Simulation summary

In the lab, SiC (4H, P63mc) shows a defect level above the valence band of 300 meV (for B, acceptor, shallowest level) and a defect level above the valence band of 0.35 eV (for B, acceptor, B on Si site). When the B(Si) defect in 4H-silicon carbide (Wyckoff 2b site, 4-fold coordinated by C, mean neighbour distance 1.89 Å) is calculated with r²SCAN with HSE06 band edges + a polaron self-interaction correction (remark: may be too deep; the host's gap may be too narrow; this method missed its lab check), the transition level above valence band (0/-1) is 0.38 eV and the transition level below conduction band (0/-1) is 2.76 eV.
We ran HSE06 on P on O's site in monoclinic ZrO2 (space group P21/c) (on the 4e site with 3 Zr + 1 O neighbours at a mean 2.21 Å) (remark: an unsure finite-size correction; the host's gap may be too narrow; not checked against measurements) and found that its transition level above valence band (+7/+5) is 2.34 eV and its transition level below conduction band (+7/+5) is 2.94 eV.
When V(In)–N(O) in bixbyite indium(III) oxide (at the In site with 6 O neighbors (average distance 2.19 Å), spin moment 1 μB in the +3 charge state and 0 μB in the +2 charge state) is calculated with DD-r²SCAN (remark: it has rearranged away from the named sites; one charge is never the lowest (negative U); the same atoms are lower as another defect; the host itself traps this carrier about as well), the transition level above valence band (+3/+2) is 0.84 eV and the transition level below conduction band (+3/+2) is 2.68 eV.
We ran r2SCAN on interstitial H next to interstitial H in β-Si3N4 (space group P63/m) (net spin 1 μB at charge -1 and 0 μB at charge -2, in a metastable form at charge -2) (remark: one charge is never the lowest (negative U); the pair isn't bound at some charges; this method missed its lab check) and found that its transition level above valence band (-1/-2) is 4.81 eV and its transition level below conduction band (-1/-2) is 0.18 eV.
We ran HSE06 on the Al(Sn) defect in rutile stannic oxide (space group No. 136) (total spin moment of 1 μB in the 0 charge state and 0 μB in the -1 charge state) and found that its transition level above valence band (0/-1) is 0.76 eV and its transition level below conduction band (0/-1) is 2.10 eV.
When the Ag(Ga) defect in luzonite Ga3AlAs4 (chemically ordered alloy) is calculated with HSE06 (remark: less sure for a partly filled d or f shell), the transition level above valence band (0/-1) is 0.38 eV, the transition level below conduction band (0/-1) is 1.30 eV, the transition level above valence band (-1/-2) is 0.75 eV and the transition level below conduction band (-1/-2) is 0.92 eV.
When the Au(i) defect in LiNbO3-type lithium tantalate is calculated with DD-RSH-CAM (remark: a lower state may be missing; spin-orbit coupling matters here, and is left out; less sure for a partly filled d or f shell; the guest may have taken a host atom's site; this method missed its lab check), the transition level above valence band (+3/+1) is 2.69 eV, the transition level below conduction band (+3/+1) is 3.85 eV, the transition level above valence band (+1/0) is 5.88 eV and the transition level below conduction band (+1/0) is 0.66 eV.
When the B(O) defect in orthorhombic MgZnO2 (space group No. 26) (ordered alloy, 2a site coordinated by 2 Mg and 2 Zn at an average distance of 1.98 Å) is calculated with r²SCAN with HSE06 band edges + a hydrogenic model with r²SCAN's band mass (remark: the host's gap may be too narrow), the transition level above valence band (+1/0) is 3.78 eV and the transition level below conduction band (+1/0) is 0.08 eV.